First-principles data

r2SCAN+rVV10 gives the reaction Na-O + HF → Na-F + H-O of one molecule with one Na-O bond in amorphous phase of Na₂Si₂O₅ (at one 2.24 Å bond picked as typical, with the attacked Na bonded to 5 O, and the leaving O to 1 Si and 4 Na at angles of 96°, 99°, 101° and 170° to the bond, in the product) (remark: a learned potential made the glass; other bonds change too; the molecule falls apart with no barrier; the attacked bond doesn't fully break) a distance from the attacked Na to the leaving O of 2.55 Å, a distance from the attacked Na to the molecule's F of 2.32 Å, a distance from the molecule's F to the transferred H of 1.35 Å and a distance from the leaving O to the transferred H of 1.04 Å.